SevenNet-0 (machine-learned potential) run on lithium manganese dioxide (No. 13), sheared by +1.5% between the [001] and [010] axes finished: strain energy = 0.351 meV atom⁻¹, tangential stress = 0.767 GPa
SevenNet-0 (machine-learned potential) run on calcium zirconium trioxide (No. 99) (remark: doubtful: the cell is unstable against strain in DFT) finished: second-order elastic constant C11 = 200.9 GPa, second-order elastic constant C12 = 48.05 GPa, second-order elastic constant C13 = 75.92 GPa, second-order elastic constant C33 = 62.08 GPa, second-order elastic constant C44 = -22.63 GPa
PBE+D3(BJ) run on W2MoS6 (No. 8), (001) in-plane biaxial strain of +1.2% finished: harmonic average of the effective mass of holes over crystal directions = 0.660 mₑ, strain energy = 2.147 meV atom⁻¹, mean in-plane stress σ_∥ (positive = tensile) = 1.774 GPa
MACE-MPA-0+D3(BJ) (machine-learned potential) run on HfTi2SiO8 (Pm), -1.5% uniaxial strain along [010] finished: strain energy = 2.401 meV atom⁻¹, stress along the uniaxial loading direction (positive for tension) = -5.031 GPa